Simulation summary

We ran DFT (PBEsol) on distrontium stannate in #64 (-2% biaxial strain in the (100) plane) and found that its volume is 14.4 A^3/atom. When GaAlNAs in #31 is calculated with hybrid DFT (HSE06), the formation enthalpy is -0.37 eV atom⁻¹.